- gaseous Pd(hfac)⁻, singlet, anion of: (hexafluoroacetylacetonato)palladium: ωB97M-V//ωB97X-D3(BJ) relative electronic energy of the triplet (singlet = 0) 0.55 eV
- α-quartz SiO2 (space group P3221), Hg on Si's site, net spin 0 μB at charge 0 and 1 μB at charge -1, in a metastable form at charge -1: DD-r2SCAN trap level Et − Ev (0/-) 4.69 eV, trap depth Ec − Et (0/-) 5.89 eV
- AlN in the NaCl (B1) structure containing 4.17% lanthanum on the metal sites, zero stress, one Al46La2N48 special quasirandom structure (SQS): HSE06 on r2SCAN+rVV10 geometries (remark: not checked against measurements) ΔEv relative to wurtzite (anion alignment) 0.46 eV, CBM relative to wurtzite CBM (aligned at the anions) 0.87 eV
- fragmentation of surface-bound Mo(CO)5 into surface-bound Mo(CO)4 and CO on the silicon-terminated (10-11) face of MoSi2 in its hexagonal form: RPBE//rev-vdW-DF2 (remark: this method puts whole depositions too far uphill; the surface itself rearranges) ΔE_rxn (species adsorbed separately) -1.10 eV
- Si-O hydrolysis of Si(OH)3-OZr(OH)3 (Zr silicate cluster) aided by H3PO4(aq), with 3 extra explicit water molecules and 1 M etchant, via an associative route: LC-ωPBE-D3(BJ)/SMD//B3LYP-D4 (remark: this method missed its lab check; the change with temperature is unreliable; the metal has fewer neighbors than in many solids, so may react far more easily than its film; the metal may hold too few waters; forms with a further bridge, which can be much lower, were left out) log10 k (Eyring, per bond, k in s⁻¹, 80 °C, 1 M etchant) -0.2, log10 k (Eyring, per bond, k in s⁻¹, 160 °C, 1 M etchant) 2.0
- reaction Al(CH3CH(CH2)CH3)2(dmap)* → Al(CH3CH(CH2)CH3)(dmap)* + CH3CH(CH2)CH3* on Al-terminated θ-CuAl2(001), dmap: 1-dimethylamino-2-propoxide: r2SCAN+rVV10//rev-vdW-DF2 (remark: the same calculation in rev-vdW-DF2 missed its lab check) energy barrier for the surface reaction from the adsorbed initial state 0.81 eV, Ea,app (from the gas-phase reactant) -0.93 eV
- ruthenium aluminide (RuAl) (space group Pm-3m), suspended (110)-oriented film, 1.05 nm in thickness,, slab of 5 atomic layers, ordered N adlayer (7.9 atoms/nm²) on the top surface: RPBE on rescaled r2SCAN geometries (remark: functionals differ widely on its moments) maximum atomic magnetic moment 0.00 μB
- B in place of one Ni atom in the top plane of the ferromagnetic Ni(100) surface: r2SCAN+rVV10 on rescaled rev-vdW-DF2 geometries (remark: the same calculation in rev-vdW-DF2 missed its lab check on pure metals) B_Ni defect formation energy with chemical potentials from gas-phase BH3 minus 3/2 H2 for B and the ferromagnetic elemental solid for Ni -1.23 eV, impurity segregation energy, E(this site) − E(same site type 5.2 Å deep) -0.95 eV
- reaction Al(N(CH3)2)2(EtCp)* → Al(N(CH3)2)(EtCp)* + N(CH3)2* on Al/Ni-terminated NiAl(110): harmonic transition-state theory on optB88-vdW//rev-vdW-DF2 (remark: the same calculation in rev-vdW-DF2 missed its lab check on barriers) log10(kf/s⁻¹) at 200 °C 6.6, log10(kf/s⁻¹) at 300 °C 7.8, log10(kf/s⁻¹) at 400 °C 8.6, log10 of the site-normalized backward rate constant in s⁻¹ at unit coverages, 300 °C 7.9, log10 of the reactive sticking coefficient at 300 °C 0.0
- silicon (Si) (space group Fd-3m), intrinsic-type stacking fault on the (111) plane, 3% compressive strain normal to the plane, including the work done against the constant normal stress: DFT (r2SCAN) (remark: not checked against measurements) fault energy per unit area 86.8 mJ/m²
- gas-phase dissociative electron attachment e⁻ + ZnH(OiPr) → Zn(OiPr)⁻ + H: PBE0-D3(BJ)//ωB97X-D3(BJ) (remark: not checked against measurements) 0 K thermochemical limit for the reaction 1.65 eV
- V–Ru pair (neutral atoms, isolated), lowest-lying state found, central collision (b = 0), energy in the centre-of-mass frame: scalar-relativistic ωB97M-V (remark: not checked against measurements) minimum internuclear distance at a collision energy of 1 eV 1.514 Å, minimum internuclear distance at a collision energy of 3 eV 1.462 Å, minimum internuclear distance at a collision energy of 10 eV 1.354 Å, minimum internuclear distance at a collision energy of 30 eV 1.203 Å, minimum internuclear distance at a collision energy of 100 eV 0.993 Å, minimum internuclear distance at a collision energy of 300 eV 0.795 Å
- gas-phase ligand exchange IrCp(CO)2 + AlH3 → IrH(CO)2 + AlH2Cp: PW6B95-D3(BJ) on a saddle from the learned potential OrbMol-v2 (remark: not checked against measurements; DFT didn't confirm this saddle) Eel(TS) − Eel(separated reactants) for singlet step 2 of 2 -39.9 kJ mol⁻¹
- osmium (Os) (space group P63/mmc), suspended (0001)-oriented film, 2.38 nm in thickness,, 11 atomic layers thick, [11-20] transport direction, T = 300 K: PBEsol on rescaled r2SCAN geometries (remark: not checked against measurements) ballistic conductance normalised to width 39.2 G₀/nm, specific ballistic conductance Gb/A 1.28 ×10¹⁵ S/m², specific ballistic conductance (G/A) divided by its bulk value 1.08, fraction of bulk conductivity at the same constant scattering time 0.988
- rearranged configuration of F-bearing a-Al2O3 after F-for-O substitution (1.8 O nm⁻², 2 F per O), removal of one surface atom as AlF3(g), simulation cell with a 1.11 nm² cross-section parallel to the surface: rev-vdW-DF2//r2SCAN+rVV10 (remark: not checked against measurements; a rebuilt layer, which a real surface needn't reach; an upper bound; one patch of a glass that a learned potential made) energy required for removal at the least strongly held site found, any ligands being taken from the surface 2.77 eV
- a 2-atom Rh cluster on chlorinated monoclinic HfO2(-111), with 2.3 terminal Cl and 6.9 bridging Cl per nm², lowest form found, including any reaction with the surface: DFT-PBEsol (remark: the same calculation in r2SCAN+rVV10 missed its lab check; may include a change of the surface itself; an atom lies within the surface; it reacts with the surface, and a lower structure may well be missing) energy gain per atom on clustering of isolated adatoms (positive if clustering is favorable) 0.60 eV